Within HSE06, substitutional silicon on the gallium site (Si_Ga) in gallium arsenide (charge state +1) is found to have an on-site force constant of Si (in any direction) of 12.7 eV/Å².
The silicon interstitial (Si_i) in germanium (charge state +2) was studied in r2SCAN, where its on-site force constant of Si (in any direction) equals 4.1 eV/Å².
Within PBEsol, Si on P's site in zinc-blende GaP (F-43m) (charge -1) is found to have an on-site force constant of Si (in any direction) of 13.5 eV/Å².
Si on Be's site in wurtzite BeO (P63mc) (charge +2) was studied in HSE06, where its on-site force constant of Si (softest direction) equals 44.6 eV/Å², its on-site force constant of Si (intermediate direction) equals 49.8 eV/Å² and its on-site force constant of Si (stiffest direction) equals 49.8 eV/Å².
beta-silicon nitride (#176) was studied in HSE06, where its on-site force constant of Si (softest direction) equals 33.9 eV/Å², its on-site force constant of Si (intermediate direction) equals 37.0 eV/Å² and its on-site force constant of Si (stiffest direction) equals 39.3 eV/Å².